DFT results

PET-OMat-S (machine-learned potential) run on Ni2Ga2S4Br3Cl, nanosheet finished: alloy formation energy referenced to the corresponding NiGaS2Br2 and NiGaS2Cl2 sheets = 4.668 meV/atom
DFT (LDA) run on Ni2Ga2S4BrCl3, sheet (remark: doubtful: it includes the strain energy of another functional's geometry) finished: alloy formation energy referenced to the corresponding NiGaS2Br2 and NiGaS2Cl2 sheets = -3.527 meV/atom